A (201) slab of BiNi₂Th₂ in P4/mbm (NSP calculation) was studied in r²SCAN, where its work function equals 3.32 eV.
Within r²SCAN, a (213) slab of Re₂Ta in I4/mmm is found to have a work function of 4.37 eV.
A (001) slab of Cu₄Bi₄O₄S₅ in P4/mmm was studied in r²SCAN+rVV10, where its work function equals 6.31 eV.
A (116) slab of Cr₂V in I4/mmm was studied in r²SCAN, where its work function equals 3.95 eV.
Within r²SCAN, a (114) slab of FeTcTi₂ in P4/mmm is found to have a work function of 3.83 eV.
Within r²SCAN, a (011) slab of orthorhombic WP is found to have a work function of 5.02 eV.
Within r²SCAN, the (103) surface of SmRh2Ge2 in I4/mmm is found to have a work function of 4.25 eV.
Within r²SCAN, a (101) slab of Mo₂RhO₆ in P4₂/mnm is found to have a work function of 6.19 eV.